We ran hybrid DFT (HSE06) on Al₃Ga₂InP₅Sb (space group R3) (remark: doubtful: it includes the strain energy of another functional's geometry) and found that its energy of mixing from InGa2Al3Sb6 and InGa2Al3P6 in the R3 structure is 33.23 meV/atom.